## CaN2Ti (space group Pmmn)
mTASK results
calculated direct band gap: 1.556 eV

## C7Nb2Ta3V2 (space group R3m)
HSE12s results
mean density of states in a window of roughly ±0.4 eV centred on EF: 0.300 states/eV per atom

## SiZnZr2 (space group Amm2)
PET-OMat-S (machine-learned potential) results
ΔEf: -0.61 eV/atom

## CSeTa2Te (space group P3m1)
r2SCAN+D3(BJ) results
ΔEf: -0.75 eV/atom

## PdSnU(10-10) slab (space group P63/mmc), film thickness 8.5 Å
PBEsol+SOC results
remark: doubtful: the cells may be in different spin or electronic states, so their differences needn't come from the stated change
surface energy: 1.35 J/m2

## Cl6NaTl2Y(11-20) slab (space group R-3), film thickness 3.8 Å
HISS results
ionisation energy: 7.38 eV

## CoGa4Sc5(110) slab (space group P4/mmm), film thickness 9.1 Å
HSE06 results
net spin moment: 0.02 μB/atom

## HfZrN (space group P3m1)
HSE06 results
calculated energy gap: 0.00 eV

## AlMgNi2(110) slab (space group Fm-3m), film thickness 4.1 Å
LDA results
work function: 3.74 eV

## In6Ga2P3As5 (space group P1)
r2SCAN results
calculated widest gap in the density of states around EF: 0.450 eV
calculated electronic gap between occupied and empty levels: 0.450 eV

## K2Sn3Te5(100) slab (space group C2/m), film thickness 13.6 Å
HSE06 results
ionisation energy: 4.05 eV

## Mn4AuC2As (space group P-6m2), (11-20) surface, 4.4 Å film
HSE06 results
mean density of states in a window of roughly ±0.2 eV centred on EF: 0.290 states/eV per atom
spin polarisation in the vicinity of the Fermi level: 28.61 %
largest atomic spin magnetic moment: 3.662 Bohr magnetons

## CuOSSc(101) slab (space group P4/nmm), film thickness 16.5 Å
HISS results
remark: doubtful: the cells may differ in a second way, such as a distortion that only some of them made, so their differences needn't come from the stated change
calculated energy gap: 2.65 eV

## ZnInPS (space group R3m), Ag substituting for Zn, 1 in 7
HSE06 results
remark: doubtful: it includes the strain energy of another functional's geometry
substitutional energy: 2.03 eV

## As3GaIn5Sb3 (space group P3m1), neutral v_In (site 1 of 5), calculated in a cell of 36 atoms
r2SCAN results
average outward relaxation of the first-neighbor shell around the defect: -0.470 Å
maximum host-atom displacement: 0.475 Å

## BK3P2 (space group C2/c), neutral v_P, calculated in a cell of 24 atoms
SOGGA results
calculated widest gap in the density of states around EF: 1.511 eV
calculated electronic gap between occupied and empty levels: 0.000 eV

## ZnGa2Se3Te (space group C2)
HSE06 results
average nearest-neighbor distance around Zn (CN = 4): 2.533 Å

## Hg2SSeTe6Zn6 (space group Cm)
HSE06 results
average nearest-neighbor distance around Hg (CN = 4): 2.691 Å

## B1 PbS
BEEF-vdW results
calculated widest gap in the density of states around EF: 0.576 eV
calculated electronic gap between occupied and empty levels: 0.576 eV
experimental value: band gap 0.42 eV (NaCl type)

## BaHf4S8 (space group R-3m), neutral Hf_i, 26-atom cell, chemical potentials of the pure elements
MACE-MPA-0 (machine-learned potential) results
E_f: 1.52 eV

## Ag7Au3In2 (space group P2/m)
LDA results
mean density of states in a window of roughly ±0.4 eV centred on EF: 0.319 states/eV per atom

## Cl2H2MgO(100) slab (space group Pnma), film thickness 4.4 Å
BLYP results
CBM depth below vacuum: 1.70 eV

## HgPd5Se (space group P4/mmm), Cl_Se, 1 out of 4
HSE06 results
remark: doubtful: it includes the strain energy of another functional's geometry
substitutional energy: 2.06 eV

## Sb5Ti10Zn (space group C2), neutral v_Ti (15-fold site), calculated in a cell of 32 atoms
HSE06 results
remark: doubtful: the average over energy may be far from the value at the Fermi level itself, and can even change the other way
mean density of states in a window of roughly ±0.4 eV centred on EF: 0.581 states/eV per atom